- ZrSnS4 in P2/m, sheet, 2 layers: PBE calculated Eg^dir 0.789 eV
- CuAgBr2 in P-4m2: LDA compression modulus 52 GPa
- Sc₂In, slab model of the (101̄0) surface, thickness ~9 Å, Y replacing the outermost Sc atoms: PBEsol workfunction 3.31 eV
- AlAs, slab model of the (101̄0) surface, thickness ~14 Å, P replacing the outermost As atoms: LDA valence band maximum below the vacuum level 5.63 eV
- SnPbTe2 in P4/mmm: PBE compression modulus 40 GPa
- Ca₂N(112̄0) surface in R3̄m, 8.9 Å thin film: PBEsol specific surface energy 0.90 J m⁻²
- Ti(1 1 0) surface in Fm3̄m, 8.6 Å thin film: PBEsol density of states N(E) averaged over approximately EF ± 0.2 eV 1.508 states/eV per atom
- MgZnO2 in Cmmm, (010) surface, 11.7 Å film: r2SCAN average nearest-neighbor distance 1.913 Å, extent of the slab's atomic coordinates along the surface normal 10.75 Å, minimum interatomic distance 1.890 Å
- HfZrSi₂O₈ in I4̄m2, antimony substitutional on silicon (site 1 of 2), 1 out of 6: PBEsol total spin magnetic moment of the cell 1 μ_B, largest local spin magnetic moment μ_spin 0.231 μ_B
- Mo₂CoPtSi₈ in P2/m: LDA E_f -0.26 eV per atom
- NaCuAs in P6₃/mmc, neutral sodium vacancy, 24-atom supercell, referenced to the pure elements: MACE-MPA-0 (machine-learned potential) ΔEf 1.99 eV
- zincblende SnC: PBE a-axis length 5.079 Å
- HfGeO₄ in P2₁/m: PBEsol E_f -2.57 eV per atom
- MgGeO₂(0 0 1) surface in Pnma, 10.1 Å thin film: LDA (remark: doubtful: it includes the strain energy of another functional's geometry) specific surface energy 0.65 J m⁻²
- LiGaGe-type LiZnSb(101̄0) surface, 7.7 Å thin film: SCAN valence band maximum below the vacuum level 4.21 eV
- LaScBiAlO₆ in R3: revPBE (remark: doubtful) hole eff. mass (directional harmonic avg.) 2.760 m₀
- CdAs₂O₆(112̄0) surface in P3̄1m, 9.8 Å thin film: PBE CBM depth below vacuum 5.93 eV
- α-Si₃N₄, neutral silicon vacancy (site 2 of 2), in the nitrogen-rich limit, using a cell of 28 atoms: AM05 (remark: doubtful: it includes the strain energy of another functional's geometry) ΔEf 9.23 eV
- CoNiAg₂Cu₄ in Pm: LDA density of states N(E) averaged over approximately EF ± 0.4 eV 0.758 states/eV per atom, spin polarisation of the electronic states near the Fermi level -46.03 %, largest local spin magnetic moment μ_spin 1.570 μ_B
- KNaTaNbO₆ in F4̄3m: PBE (remark: doubtful: the cell and its end members may not have kept one structure) mixing energy relative to K₂TaNbO₆ and Na₂TaNbO₆ in the Fm3̄m structure 2.417 meV per atom
- Si₃Ge₂Sn in P3m1: r2SCAN E_f 0.09 eV per atom
- rock-salt RbBr in Fm-3m, (001) surface, 17.0 Å film: HSE06 CBM depth below vacuum 1.26 eV
- Ag₂PdO₂(0 1 0) surface in Immm, 4.6 Å thin film: PBE workfunction 5.03 eV
- ZnAl2Se4 in Ama2: PBE calculated widest gap in the density of states around EF 1.605 eV, calculated energy of the lowest unoccupied state relative to the highest occupied state 1.605 eV; vs lab value: ZnAl2Se4 (phase not stated): band gap 3.68 eV (single crystal, 10 K, direct, A exciton series limit, E||c, excitonic reflection spectra)
- B82-Zr₂Al in P6₃/mmc, neutral zirconium vacancy (11-fold site), 36-atom supercell: PBEsol density of states N(E) averaged over approximately EF ± 0.4 eV 0.973 states/eV per atom
- GaBSb2 in R3m, (11-20) surface, 4.0 Å film: PBEsol CBM depth below vacuum 4.16 eV
- LuScTa₂O₈ in Cm: PBE hole eff. mass (directional harmonic avg.) 8.710 m₀, mixing energy relative to LuTaO₄ and ScTaO₄ in the C2/m structure 8.010 meV per atom
- Fe₃Ni₂(1 1 0) surface in I4/mmm, 3.5 Å thin film: PBE specific surface energy 2.31 J m⁻²
- Al₂PAs(112̄0) surface in R3m, 7.9 Å thin film: PBE+D3(BJ) valence band maximum below the vacuum level 5.53 eV
- γ-TiAl in P4/mmm, (110) surface, 14.0 Å film: PBE density of states N(E) averaged over approximately EF ± 0.2 eV 0.990 states/eV per atom
- RhPt(1 0 1) surface in P4/mmm, 11.3 Å thin film: r2SCAN+SOC (remark: doubtful: it includes the strain energy of another functional's geometry) specific surface energy 1.98 J m⁻²
- Mg₂SSe(112̄0) surface in P3m1, 10.3 Å thin film: PBE+D3(BJ) (remark: doubtful: it includes the strain energy of another functional's geometry) specific surface energy 0.70 J m⁻²